Calculated properties

wurtzite ZnO (space group P63mc), Pd on Zn's site, charge +2, spin 1, about C3v symmetry, nucleus: O with 1 Pd at 2.01 Å and 3 Zn at 2.05 Å, 2.01 Å from the atom with the most spin
functional: r2SCAN on HSE06 geometries
remark: in a test radical the isotropic part was over 25% off the all-electron value
¹⁷O hyperfine coupling (Axx + Ayy + Azz)/3: -2.98 MHz
anisotropic ¹⁷O hyperfine coupling constant b (A∥ = a + 2b): 2.32 MHz

gaseous Te(OMe), name: methoxotellurium
functional: binary-encounter-Bethe (BEB) theory on G0W0 levels//ωB97X-D3(BJ)
remark: not checked against measurements
total electron-impact ionization cross section at 10 eV: 0.590 Å²
total electron-impact ionization cross section at 12 eV: 1.41 Å²
total electron-impact ionization cross section at 15 eV: 2.77 Å²
total electron-impact ionization cross section at 20 eV: 4.96 Å²
total electron-impact ionization cross section at 30 eV: 7.89 Å²
total electron-impact ionization cross section at 50 eV: 9.94 Å²

hydroxylated monoclinic ZrO2(-111), with 2.3 terminal OH, 2.3 bridging OH and 2.3 H2O per nm², reaction O-H* + InMe3 → O-InMe2* + CH4 (first ligand exchange), 1.33 nm² cell
functional: rev-vdW-DF2//r2SCAN+rVV10
remark: not checked against measurements; other bonds change too
adsorption energy before reaction (negative if bound): -0.82 eV

WO3 glass, reaction W-O + HF → W-F + H-O of one molecule with one W-O bond, at one 1.69 Å bond picked as typical, with the attacked W bonded to 6 O, and the leaving O to 1 W, with the molecule beside it, before it reacts
functional: r2SCAN+rVV10
remark: a learned potential made the glass; its cells are open ones, with large voids
W–O distance for the scissile bond (attacked to departing atom): 1.71 Å
d(W–F) between the attacked atom and the F from the molecule: 4.39 Å
distance d(F–H) between the molecule's F and the H being transferred: 0.95 Å
distance d(O–H) between the leaving and transferred atoms: 1.87 Å

*CF3C(O)2CHC(CF3)O + *O → *CF3C(O)2CC(CF3)O + *OH on Ir(100)
functional: r2SCAN+rVV10//rev-vdW-DF2
remark: the same calculation in rev-vdW-DF2 missed its lab check
E_act vs. separately adsorbed reactants: 1.23 eV

gas-phase conversion of WBr3F2 to WBr2F3 via protonolysis by HF with release of HBr
functional: transition-state theory with Eckart tunneling on ωB97M-V//ωB97X-D3(BJ)
remark: this method missed its lab check on rates; overstated, as the saddle lies below the reactants; strong spin-orbit coupling is left out
log10 k at 100 °C (high-pressure limit, k in cm³ molecule⁻¹ s⁻¹): -11.1
log10 k at 200 °C (high-pressure limit, k in cm³ molecule⁻¹ s⁻¹): -11.6
log10 k at 300 °C (high-pressure limit, k in cm³ molecule⁻¹ s⁻¹): -11.8
log10 k at 400 °C (high-pressure limit, k in cm³ molecule⁻¹ s⁻¹): -12.0

zincblende zinc selenide, Bi dopant on a Se site
functional: r2SCAN
nearest-neighbour Bi–Zn distance, charge state +1: 2.64 Å
Bi off-site displacement, q = +1: 0.05 Å

bulk YF3 (space group Pnma), etch reaction YF3(s) + 2 PMe3(g) → YF3(PMe3)2(g)
functional: r2SCAN+rVV10
overall ΔE per removed atom: 2.68 eV